The In–In complex (In(Hf)–In(Hf)) in monoclinic hafnium oxide (P21/c, #14) (charge -1, spin 1/2, about C1 symmetry, nucleus: O with 1 Hf at 2.12 Å and 2 In at 2.19 to 2.27 Å, with the most spin) was studied in HSE06 hybrid DFT (remark: this charge is never the stable one), where its ¹⁷O principal hyperfine coupling constant (smallest in magnitude) equals 81.0 MHz, its intermediate-magnitude principal value of the ¹⁷O hyperfine tensor equals 81.5 MHz, its principal component of A(¹⁷O) with the largest absolute value equals -298 MHz and its core correction A1c to the ¹⁷O Fermi-contact hyperfine coupling equals 108 MHz.